Calculated properties

Cs2KMoF6 (Fm-3m), Ba substituting for Cs, 1 in 6 / HSEsol / total spin magnetic moment of the cell 8 μ_B / max. atomic spin moment m_s 1.932 μ_B
MgCdZn2Se4 (I-42m, No. 121), Cu incorporated on the Mg sublattice (Cu(Mg)), 1/5 substitution / DFT-LDA (remark: doubtful: the moment doesn't fit the electron count, so bands are partly filled on this k-mesh) / total spin magnetic moment of the cell 0.831 μ_B / max. atomic spin moment m_s 0.245 μ_B
Ti3Si5C8 (P3m1, No. 156), P incorporated on the Si sublattice (P(Si)) (site 1 of 5), doped with 20% phosphorus / DFT (PBEsol) (remark: doubtful) / total spin magnetic moment of the cell 0.163 μ_B / max. atomic spin moment m_s 0.044 μ_B
LaInO3 (P63/mmc), Ba substituting for La, 1 in 6 / AM05 / total spin magnetic moment of the cell 0.993 μ_B / max. atomic spin moment m_s 0.083 μ_B
MgMoN2 (P63/mmc), Mn substituting for Mg, 12.5% Mn / DFT (PBEsol) / total spin magnetic moment of the cell 5 μ_B / max. atomic spin moment m_s 3.898 μ_B
SC16 gallium monoarsenide, W incorporated on the Ga sublattice (W(Ga)), 1/16 substitution / DFT (PBEsol) (remark: doubtful) / total spin magnetic moment of the cell 0.481 μ_B / max. atomic spin moment m_s 0.257 μ_B
FrNa2SbS4 (I-42m), neutral Sb vacancy, 32-atom cell / r2SCAN meta-GGA / total spin magnetic moment of the cell 1 μ_B / max. atomic spin moment m_s 0.138 μ_B
potassium tetrafluoridobromate(III) (I4/mcm, No. 140), neutral F-site vacancy (V(F)), 24 atoms per supercell / DFT-LDA / total spin magnetic moment of the cell 1 μ_B / max. atomic spin moment m_s 0.406 μ_B
KAgRuF6 (P312), neutral H interstitial, 27-atom cell / r2SCAN+D3(BJ) / total spin magnetic moment of the cell 5 μ_B / max. atomic spin moment m_s 1.307 μ_B
calcium titanate-type magnesium aluminium oxide, Ni incorporated on the Al sublattice (Ni(Al)), 1/20 substitution / PBEsol+SOC / total spin magnetic moment of the cell 1 μ_B / max. atomic spin moment m_s 0.725 μ_B / max. abs. orbital moment on a single atom 0.034 μ_B
SnHfGe2O7 (C2, No. 5), Ga incorporated on the Ge sublattice (Ga(Ge)), doped with 16.7% gallium / DFT-LDA / total spin magnetic moment of the cell 1 μ_B / max. atomic spin moment m_s 0.257 μ_B
scheelite scandium orthovanadate, Pb incorporated on the vanadium sublattice (Pb(V)), doped with 10% lead / DFT-LDA / total spin magnetic moment of the cell 0.999 μ_B / max. atomic spin moment m_s 0.099 μ_B